DFT results

YPt5Al2 in I4/mmm, (100) surface, 8.1 Å film; optB88-vdW; density of states N(E) averaged over approximately EF ± 0.2 eV 0.425 states/eV per atom
CeRuSiH in No. 129, (101) slab, d_slab = 10.7 Å; PET-OMat-S (machine-learned potential); E_surf 1.69 J/m2
Ru2NiCu in P4/mmm, neutral Cu-on-Ru antisite, 36-atom cell; r2SCAN; density of states N(E) averaged over approximately EF ± 0.4 eV 1.144 states/eV per atom
PdAl6Ge2 in P31m, neutral Pd-on-Al antisite (11-fold site), 27-atom cell; PBEsol; average nearest-neighbor outward relaxation at the defect site 0.025 Å; largest displacement of a host atom 0.341 Å